{"compound": "KNdTe₂", "space_group": "No. 166", "method": "r²SCAN+rVV10", "n(K 3p) per atom summed over filled states": 6.0, "centre of gravity of the occupied K 3p states with respect to the top of the valence band [eV]": -13.62, "n(Nd 5d) per atom summed over filled states": 1.9, "n(Te 5s) per atom summed over filled states": 1.7, "centre of gravity of the occupied Te 5s states with respect to the top of the valence band [eV]": -9.96, "n(Te 5p) per atom summed over filled states": 4.8}
{"compound": "Ta3Cr8Ga", "space_group": "P3m1", "method": "r²SCAN", "n(Ta 5d) per atom summed over filled states": 3.9, "Ta 5d-band center vs. E_F (occupied states) [eV]": -2.32, "n(Cr 3d) per atom summed over filled states": 5.2, "Cr 3d-band center vs. E_F (occupied states) [eV]": -1.98, "n(Ga 4s) per atom summed over filled states": 1.1, "Ga 4s-band center vs. E_F (occupied states) [eV]": -7.45}
{"compound": "C₁₂H₁₁IN₂O", "space_group": "No. 2", "method": "r²SCAN+rVV10", "n(C 2p) per atom summed over filled states": 2.7, "centre of gravity of the occupied C 2p states with respect to the top of the valence band [eV]": -4.89, "n(H 1s) per atom summed over filled states": 0.7, "centre of gravity of the occupied H 1s states with respect to the top of the valence band [eV]": -5.39, "n(O 2p) per atom summed over filled states": 4.7, "centre of gravity of the occupied O 2p states with respect to the top of the valence band [eV]": -2.80}
{"compound": "(NO)(IF5)(NO3)", "space_group": "P-1", "method": "r²SCAN+rVV10", "n(F 2p) per atom summed over filled states": 5.4, "centre of gravity of the occupied F 2p states with respect to the top of the valence band [eV]": -3.74}
{"compound": "Au₄GeSi₃Sr₂", "space_group": "No. 115", "method": "r²SCAN", "n(Si 3p) per atom summed over filled states": 3.3, "Si 3p-band center vs. E_F (occupied states) [eV]": -3.32}
{"compound": "Al₃C₃Hf₂Ta₄", "space_group": "No. 15", "method": "r²SCAN", "n(Hf 5d) per atom summed over filled states": 3.0, "Hf 5d-band center vs. E_F (occupied states) [eV]": -3.07, "n(Ta 5d) per atom summed over filled states": 3.9, "Ta 5d-band center vs. E_F (occupied states) [eV]": -3.35, "n(Al 3p) per atom summed over filled states": 2.3, "Al 3p-band center vs. E_F (occupied states) [eV]": -3.18}
{"compound": "Zr2PdPtGa2", "space_group": "P-6m2", "method": "r²SCAN", "n(Ga 4s) per atom summed over filled states": 1.2, "Ga 4s-band center vs. E_F (occupied states) [eV]": -7.01, "n(Ga 4p) per atom summed over filled states": 2.4, "Ga 4p-band center vs. E_F (occupied states) [eV]": -3.04}
{"compound": "CaHfIrO₆", "space_group": "No. 163", "method": "r²SCAN", "n(Hf 5d) per atom summed over filled states": 1.7, "centre of gravity of the occupied Hf 5d states with respect to the top of the valence band [eV]": -3.79, "n(Ir 5d) per atom summed over filled states": 6.0, "centre of gravity of the occupied Ir 5d states with respect to the top of the valence band [eV]": -5.04, "n(O 2p) per atom summed over filled states": 4.9, "centre of gravity of the occupied O 2p states with respect to the top of the valence band [eV]": -2.87}